Simulation summary

When hexagonal ordered Si0.5Ge0.5 [P-6m2] (+0.8% uniaxial strain along [11-20]) is calculated with PBE, the energy relative to the unstrained cell is 0.624 meV/atom and the uniaxial stress, positive in tension is 1.131 GPa. We ran optB88-vdW on a two-dimensional crystal of SnSe2 (on the lattice of ZrSe2) (remark: without LO-TO splitting) and found that its top optical phonon is 257 cm-1.